crystal & space group & case & functional & remark & surface formation energy [J m⁻²] & expt. \\
\hline
NiPt$_{3}$Co$_{2}$ (100) & C2/m & 19.6 Å film & EAM (force field) & - & 2.3 & - \\
NiFe & Cmmm & (010) surface, 21.5 Å film & PET-OMat-S (machine-learned potential) & - & 2.4 & - \\
rhodium dioxide (100) & P4$_{2}$/mnm & 4.5 Å film & DFT-PBEsol & - & 1.7 & - \\
cubic gallium phosphide (110) & - & 17.5 Å film & DFT-PBE & - & 0.8 & surface energy = 1.5 J/m² (single crystal, (110) face, indentation bend fracture) \\
NiCoSi$_{4}$ (101) & P4/mmm & 9.2 Å film & DFT (LDA) & - & 1.6 & - \\
zinc-blende InSb & F-43m & (110) surface, 9.4 Å film & MACE-MPA-0 (machine-learned potential) & - & 0.4 & - \\
yttrium oxide (0001) & R-3c & 7.6 Å film & MACE-MPA-0+D3(BJ) (machine-learned potential) & - & 1.7 & Y2O3 (cubic, Ia-3): mean surface energy = 1.66 J/m² (surface enthalpy) \\
rutile-type tungsten dioxide (001) & - & 4.1 Å film & DFT-PBE & - & 1.7 & - \\
Cd2HgTe3 & I-4m2 & (100) surface, 4.7 Å film & DFT (LDA) & doubtful: it includes the strain energy of another functional's geometry & 0.3 & - \\
ordered Al$_{0.5}$Ga$_{0.5}$P (11-20) & P3m1 & 3.9 Å film & PET-OMat-S (machine-learned potential) & - & 0.6 & - \\
AlCuNi (010) & Cm & 8.2 Å film & DFT (r2SCAN) & doubtful: it includes the strain energy of another functional's geometry & 1.9 & - \\
CdBa$_{2}$As$_{2}$ (100) & Cmc2$_{1}$ & 6.8 Å film & PET-OMat-S+D3(BJ) (machine-learned potential) & - & 0.9 & - \\
BeFeCoSi & F-43m & (110) surface, 3.8 Å film & DFT-PBE & doubtful: it includes the strain energy of another functional's geometry & 2.9 & - \\
Ta$_{3}$B$_{4}$ (010) & Immm & 8.2 Å film & DFT-PBEsol & - & 4.1 & - \\
Zr$_{3}$CN (0001) & R-3 & 10.5 Å film & DFT-PBEsol & - & 3.0 & - \\
Ni2Au3Al3 & P4mm & (110) surface, 11.5 Å film & DFT (r2SCAN) & - & 1.0 & - \\
CuBaSbF (100) & P4/nmm & 9.0 Å film & DFT (r2SCAN) & doubtful: it includes the strain energy of another functional's geometry & 0.6 & - \\
rhenium ditelluride (001) & Pa-3 & 6.5 Å film & DFT-PBE & - & 0.2 & - \\
anti-rutile dititanium nitride (001) & - & 4.6 Å film & DFT-PBE & - & 2.6 & - \\
Ti$_{2}$ZrN$_{3}$ (10-10) & P-3m1 & 10.6 Å film & DFT (r2SCAN) & - & 2.7 & - \\
B1 cadmium telluride (110) & - & 10.7 Å film & DFT (LDA) & doubtful: it includes the strain energy of another functional's geometry & 0.5 & - \\
ZnBeO$_{2}$ (11-20) & P3m1 & 7.4 Å film & DFT-PBE & - & 0.5 & - \\
scheelite-type barium tungstate (001) & - & 12.9 Å film & MACE-MPA-0 (machine-learned potential) & - & 0.4 & - \\
zirconia (100) & P4$_{2}$/nmc & 7.1 Å film & PET-OMat-S (machine-learned potential) & - & 0.9 & ZrO2 (tetragonal, P42/nmc): mean surface energy = 0.9 J/m² (powder, nanostructure, surface enthalpy, nanocrystalline, area from XRD crystallite size, oxide melt solution calorimetry) \\